Computed values

the silicon nitride wet-etch step in which water, aided by HF, cleaves the Si-N bond of the model cluster Si(NH2)2(OH)-NHSiH3 in aqueous solution (3 further explicit waters, etchant at 1 mol/L, associative path) was studied in ωB97M-V/C-PCM//B3LYP-D4 (remark: this method missed its lab check; the change with temperature is unreliable; probably overstates the barrier, as another protonated group would leave first; ωB97M-V's Si-N barriers are far below those from measured etch rates), where its log10 of the Eyring rate per bond in s⁻¹ (80 °C, 1 mol/L of etchant) equals 2.0.

the wet chemical oxidation of the Cd-Se bond in CdSe (cluster model Cd(OH)(H2O)2-SeH) by aqueous Br2 (3 further explicit waters, etchant at 1 mol/L, multistep oxidation) was studied in r2SCAN-D4/SMD//B3LYP-D4 (remark: this method missed its lab check; the change with temperature is unreliable; rough, as its top isn't a saddle; the metal has fewer neighbors than in many solids, so may react far more easily than its film; the metal may hold too few waters; ωB97M-V's barriers on metals are below measured ones), where its log10 of the Eyring rate per bond in s⁻¹ (80 °C, 1 mol/L of etchant) equals 9.3.

Si–Si bond scission by OH⁻ in water for the silicon model cluster Si(SiH3)(OH)2–SiH3 (1 further explicit water, etchant at 1 mol/L, associative path) was studied in ωB97M-V/C-PCM//B3LYP-D4 (remark: this method missed its lab check; the change with temperature is unreliable; with so few waters the barrier may be far off), where its log10 of the Eyring rate per bond in s⁻¹ (80 °C, 1 mol/L of etchant) equals 6.9.

the reaction of H2O2 with Hf(OH)3–OHf(OH)3 (model compound for HfO2) in water that cleaves the Hf–O linkage but not the reagent's O–O bond (3 further explicit waters, etchant at 1 mol/L, a path on which the metal first binds the new group) was studied in LC-ωPBE-D3(BJ)/SMD//B3LYP-D4 (remark: this method missed its lab check; the change with temperature is unreliable; the metal has fewer neighbors than in many solids, so may react far more easily than its film; the metal may hold too few waters; ωB97M-V's barriers on metals are below measured ones; forms with a further bridge, which can be much lower, were left out), where its log10 of the Eyring rate per bond in s⁻¹ (80 °C, 1 mol/L of etchant) equals 4.2.

Within ωB97M-V/C-PCM//B3LYP-D4, neutral aqueous hydrolysis of Sn(OH)–OSnOH (a cluster mimicking SnO) at the Sn–O bond (3 further explicit waters, in pure water, hydrolysis) (remark: this method missed its lab check; the change with temperature is unreliable; rough, as its top isn't a saddle; the metal has fewer neighbors than in many solids, so may react far more easily than its film; the metal may hold too few waters; ωB97M-V's barriers on metals are below measured ones; forms with a further bridge, which can be much lower, were left out) is found to have a log10 of the Eyring rate per bond in s⁻¹ (80 °C, in pure water) of 9.8 and a log10 of the Eyring rate per bond in s⁻¹ (160 °C, in pure water) of 10.6.

Within PBE0-D3(BJ)/SMD//B3LYP-D4, HF cleavage of Si-C in SiF3-CH2NH2(aq), a cluster model of a low-κ film as made or after plasma (3 further explicit waters, etchant at 1 mol/L, associative path) (remark: this method missed its lab check; the change with temperature is unreliable) is found to have a log10 of the Eyring rate per bond in s⁻¹ (80 °C, 1 mol/L of etchant) of -4.5.

Within LC-ωPBE-D3(BJ)/SMD//B3LYP-D4, the aqueous cleavage of the Si-C bond of SiH-CH2 at a corner of the cage Si4(CH2)6, whose other corners bear H (a cluster model of SiC) by acid hydrolysis with H3O⁺ (3 further explicit waters, etchant at 1 mol/L, dissociative path) (remark: this method missed its lab check; the change with temperature is unreliable; probably too high, as the hydronium must stay beside the bond) is found to have a log10 of the Eyring rate per bond in s⁻¹ (80 °C, 1 mol/L of etchant) of -15.0 and a log10 of the Eyring rate per bond in s⁻¹ (160 °C, 1 mol/L of etchant) of -11.4.

Si–O bond cleavage in Si(OH)3-OSn(OH)3 (tin silicate cluster model) by HF in aqueous solution (3 further explicit waters, etchant at 1 mol/L, associative path) was studied in LC-ωPBE-D3(BJ)/SMD//B3LYP-D4 (remark: this method missed its lab check; the change with temperature is unreliable; the metal has fewer neighbors than in many solids, so may react far more easily than its film; the metal may hold too few waters; forms with a further bridge, which can be much lower, were left out), where its log10 of the Eyring rate per bond in s⁻¹ (80 °C, 1 mol/L of etchant) equals 5.8.

Si-O scission by HO2⁻(aq) (no O-O scission in the anion, SiO2 modeled as the cluster Si(OSiH3)(OH)F-OSiH3) (3 further explicit waters, etchant at 1 mol/L, associative path) was studied in LC-ωPBE-D3(BJ)/SMD//B3LYP-D4 (remark: this method missed its lab check; the change with temperature is unreliable), where its log10 of the Eyring rate per bond in s⁻¹ (80 °C, 1 mol/L of etchant) equals 2.2.

Within LC-ωPBE-D3(BJ)/SMD//B3LYP-D4, aqueous-phase scission of the titanium–oxygen bond in TiF3-OTi(OH)3 (a molecular model for TiO2) by HCl (3 further explicit waters, etchant at 1 mol/L, its parts already together, a path on which the metal first binds the new group) (remark: this method missed its lab check; the metal has fewer neighbors than in many solids, so may react far more easily than its film; the metal may hold too few waters; ωB97M-V's barriers on metals are below measured ones; forms with a further bridge, which can be much lower, were left out) is found to have a log10 of the Eyring rate per bond in s⁻¹ (25 °C, 1 mol/L of preassociated etchant) of 1.9.

Within r2SCAN-D4/SMD//B3LYP-D4, Ti–N bond cleavage in TiF3-NHTi(OH)3 (a cluster model of an oxidized titanium nitride surface) by HF in aqueous solution (3 further explicit waters, etchant at 1 mol/L, a path on which the metal first binds the new group) (remark: this method missed its lab check; the change with temperature is unreliable; the metal has fewer neighbors than in many solids, so may react far more easily than its film; the metal may hold too few waters; ωB97M-V's barriers on metals are below measured ones; forms with a further bridge, which can be much lower, were left out) is found to have a log10 of the Eyring rate per bond in s⁻¹ (80 °C, 1 mol/L of etchant) of 7.9.

Within LC-ωPBE-D3(BJ)/SMD//B3LYP-D4, the aqueous wet-etch step in which HF breaks the Si-Cl bond of Si(SiH3)3-Cl (a cluster model for silicon previously etched with a halogen) (4 further explicit waters, etchant at 1 mol/L, associative path) (remark: this method missed its lab check; the change with temperature is unreliable) is found to have a log10 of the Eyring rate per bond in s⁻¹ (80 °C, 1 mol/L of etchant) of 4.3.

Si(OH)3–N(CH3)2 + H2O (aqueous Si–N cleavage assisted by H3PO4, SiCN cluster model) (3 further explicit waters, etchant at 1 mol/L, associative path) was studied in PBE0-D3(BJ)/SMD//B3LYP-D4 (remark: this method missed its lab check; the change with temperature is unreliable; ωB97M-V's Si-N barriers are far below those from measured etch rates), where its log10 of the Eyring rate per bond in s⁻¹ (80 °C, 1 mol/L of etchant) equals 9.2 and its log10 of the Eyring rate per bond in s⁻¹ (160 °C, 1 mol/L of etchant) equals 9.8.

the aqueous cleavage of the Si-Si bond of SiH2(NH2)-SiH3 (a cluster model of silicon-rich nitride) by F⁻ (3 further explicit waters, etchant at 1 mol/L, associative path) was studied in LC-ωPBE-D3(BJ)/SMD//B3LYP-D4 (remark: this method missed its lab check; the change with temperature is unreliable), where its log10 of the Eyring rate per bond in s⁻¹ (80 °C, 1 mol/L of etchant) equals 0.2.

the aqueous Si(GeH3)3-OH + HF + H3O⁺ reaction (Si–O cleavage, SiGe cluster model) (3 further explicit waters, etchant at 1 mol/L, its parts already together, associative path) was studied in ωB97M-V/C-PCM//B3LYP-D4 (remark: this method missed its lab check; the change with temperature is unreliable; rough, as its top isn't a saddle), where its log10 of the Eyring rate per bond in s⁻¹ (80 °C, 1 mol/L of preassociated etchant) equals 1.5.

Within PBE0-D3(BJ)/SMD//B3LYP-D4, the aqueous cleavage of the Si-C bond of Si(OH)-CH2 at a corner of the cage Si4(CH2)6, whose other corners bear H (a cluster model of SiC) by water (3 further explicit waters, in pure water, dissociative path) (remark: this method missed its lab check; the change with temperature is unreliable) is found to have a log10 of the Eyring rate per bond in s⁻¹ (80 °C, in pure water) of -17.4 and a log10 of the Eyring rate per bond in s⁻¹ (160 °C, in pure water) of -13.5.

the aqueous cleavage of the Si-H bond of Si-H on the dimer of a nine-atom cage cut from Si(100) and capped with H (a cluster model of silicon) by NH2O⁻ (3 further explicit waters, etchant at 1 mol/L, associative path) was studied in PBE0-D3(BJ)/SMD//B3LYP-D4 (remark: this method missed its lab check; the change with temperature is unreliable), where its log10 of the Eyring rate per bond in s⁻¹ (80 °C, 1 mol/L of etchant) equals -0.1.

Within r2SCAN-D4/SMD//B3LYP-D4, B-N bond hydrolysis (aq) of the BN cluster model B(OH)2-NHBH2 (3 further explicit waters, in pure water, associative path) (remark: this method missed its lab check; the change with temperature is unreliable; a lower path may exist) is found to have a log10 of the Eyring rate per bond in s⁻¹ (80 °C, in pure water) of -1.3 and a log10 of the Eyring rate per bond in s⁻¹ (160 °C, in pure water) of -0.1.

aqueous OH⁻ attack on the Si-H bond of Si(SiH3)(OH)2-H, a cluster model of silicon, in the presence of N(CH3)4⁺ (3 further explicit waters, etchant at 1 mol/L, its parts already together, associative path) was studied in r2SCAN-D4/SMD//B3LYP-D4 (remark: this method missed its lab check; the change with temperature is unreliable), where its log10 of the Eyring rate per bond in s⁻¹ (80 °C, 1 mol/L of preassociated etchant) equals 6.2.

Within DLPNO-CCSD(T)/CBS//B3LYP-D4 plus ωB97M-V/SMD solvation, wet-chemical oxidation of the Si-H bond in SiH3-H with an aqueous H2SO5 solution (3 further explicit waters, etchant at 1 mol/L, its parts already together, one-step oxidation) (remark: this method missed its lab check; the change with temperature is unreliable; B3LYP-D4 and ωB97M-V disagree, so the saddle may be misplaced) is found to have a log10 of the Eyring rate per bond in s⁻¹ (80 °C, 1 mol/L of preassociated etchant) of -6.9 and a log10 of the Eyring rate per bond in s⁻¹ (130 °C, 1 mol/L of preassociated etchant) of -5.2.

aqueous-phase Si–N bond breaking by H3PO4 in silicon nitride modeled by the Si(OH)3-NHSiH3 cluster (4 further explicit waters, etchant at 1 mol/L, associative path) was studied in PBE0-D3(BJ)/SMD//B3LYP-D4 (remark: this method missed its lab check; the change with temperature is unreliable; ωB97M-V's Si-N barriers are far below those from measured etch rates), where its log10 of the Eyring rate per bond in s⁻¹ (80 °C, 1 mol/L of etchant) equals 5.3 and its log10 of the Eyring rate per bond in s⁻¹ (160 °C, 1 mol/L of etchant) equals 4.8.

Si–Si bond rupture in aqueous medium with HF as the etching species (silicon represented by the cluster SiF3–SiH2SiH3) (3 further explicit waters, etchant at 1 mol/L, associative path) was studied in r2SCAN-D4/SMD//B3LYP-D4 (remark: this method missed its lab check; the change with temperature is unreliable; B3LYP-D4 and ωB97M-V disagree, so the saddle may be misplaced), where its log10 of the Eyring rate per bond in s⁻¹ (80 °C, 1 mol/L of etchant) equals -0.9.

W-O scission by HO2⁻(aq) (no O-O scission in the anion, WO3 modeled as the cluster WO2(OH)-OWO2OH) (3 further explicit waters, etchant at 1 mol/L, a path on which the metal first binds the new group) was studied in r2SCAN-D4/SMD//B3LYP-D4 (remark: this method missed its lab check; the change with temperature is unreliable; the metal has fewer neighbors than in many solids, so may react far more easily than its film; the metal may hold too few waters; ωB97M-V's barriers on metals are below measured ones; forms with a further bridge, which can be much lower, were left out), where its log10 of the Eyring rate per bond in s⁻¹ (80 °C, 1 mol/L of etchant) equals 7.0.

Within ωB97M-V/C-PCM//B3LYP-D4, HF2⁻-induced cleavage of the Si-C bond of Si(OH)3-C2H5 in water (cluster model of an as-deposited or plasma-treated low-k film) (3 further explicit waters, etchant at 1 mol/L, associative path) (remark: this method missed its lab check; the change with temperature is unreliable) is found to have a log10 of the Eyring rate per bond in s⁻¹ (80 °C, 1 mol/L of etchant) of -13.2.

Within r2SCAN-D4/SMD//B3LYP-D4, the OH⁻-mediated scission of the Si-O bond in Si(OH)3-OH, in water (no further explicit waters, etchant at 1 mol/L, associative path) (remark: this method missed its lab check; the change with temperature is unreliable; with so few waters the barrier may be far off) is found to have a log10 of the Eyring rate per bond in s⁻¹ (80 °C, 1 mol/L of etchant) of 4.1.

the aqueous In(OH)2(H2O)-OIn(OH)2(H2O) + HF + H3O⁺ reaction (In–O cleavage, In2O3 cluster model) (3 further explicit waters, etchant at 1 mol/L, its parts already together, a path on which the metal first binds the new group) was studied in PBE0-D3(BJ)/SMD//B3LYP-D4 (remark: this method missed its lab check; the change with temperature is unreliable; a structure keeps a stray imaginary mode; the metal has fewer neighbors than in many solids, so may react far more easily than its film; the metal may hold too few waters; ωB97M-V's barriers on metals are below measured ones; forms with a further bridge, which can be much lower, were left out), where its log10 of the Eyring rate per bond in s⁻¹ (80 °C, 1 mol/L of preassociated etchant) equals 6.9.

the reaction of the OH⁻ anion with Hf(OH)3–OHf(OH)3 (model compound for HfO2) that cleaves the Hf–O linkage in water (6 further explicit waters, etchant at 1 mol/L, hydrolysis) was studied in LC-ωPBE-D3(BJ)/SMD//B3LYP-D4 (remark: this method missed its lab check; the change with temperature is unreliable; the metal has fewer neighbors than in many solids, so may react far more easily than its film; the metal may hold too few waters; ωB97M-V's barriers on metals are below measured ones; forms with a further bridge, which can be much lower, were left out), where its log10 of the Eyring rate per bond in s⁻¹ (80 °C, 1 mol/L of etchant) equals 4.9.

the aqueous cleavage of the Si-O bond of Si(OH)3-OGa(OH)2(H2O) (a cluster model of a silicate of Ga) by HF with H3O⁺ (3 further explicit waters, etchant at 1 mol/L, its parts already together, associative path) was studied in PBE0-D3(BJ)/SMD//B3LYP-D4 (remark: this method missed its lab check; the change with temperature is unreliable; the metal has fewer neighbors than in many solids, so may react far more easily than its film; the metal may hold too few waters; forms with a further bridge, which can be much lower, were left out), where its log10 of the Eyring rate per bond in s⁻¹ (80 °C, 1 mol/L of preassociated etchant) equals 5.1.

Within PBE0-D3(BJ)/SMD//B3LYP-D4, the aqueous cleavage of the Si-Br bond of Si(SiH3)3-Br (a cluster model of silicon after a halogen's etch) by OH⁻ (2 further explicit waters, etchant at 1 mol/L, direct path with no adduct) (remark: this method missed its lab check; the change with temperature is unreliable; rough, as its top isn't a saddle) is found to have a log10 of the Eyring rate per bond in s⁻¹ (80 °C, 1 mol/L of etchant) of 5.5.

the aqueous oxidation of the Si-Si bond of SiH(OH)-SiH2 in the ring SiH(OH)(SiH2)5 (a cluster model of amorphous silicon) by H2O2 (3 further explicit waters, etchant at 1 mol/L, multistep oxidation) was studied in PBE0-D3(BJ)/SMD//B3LYP-D4 (remark: this method missed its lab check; the change with temperature is unreliable), where its log10 of the Eyring rate per bond in s⁻¹ (80 °C, 1 mol/L of etchant) equals -1.4.

the aqueous cleavage of the Si-O bond of Si(CH3)(OH)2-OH (a cluster model of a low-k organosilicate) by OH⁻ (3 further explicit waters, etchant at 1 mol/L, associative path) was studied in DLPNO-CCSD(T)/CBS//B3LYP-D4 plus ωB97M-V/SMD solvation (remark: this method missed its lab check; the change with temperature is unreliable), where its log10 of the Eyring rate per bond in s⁻¹ (80 °C, 1 mol/L of etchant) equals 3.5.

Within ωB97M-V/C-PCM//B3LYP-D4, the aqueous wet-etch step in which HF breaks the Si-Br bond of Si(SiH3)3-Br (a cluster model for silicon previously etched with a halogen) (4 further explicit waters, etchant at 1 mol/L, associative path) (remark: this method missed its lab check; the change with temperature is unreliable; rough, as its top isn't a saddle) is found to have a log10 of the Eyring rate per bond in s⁻¹ (80 °C, 1 mol/L of etchant) of 6.0.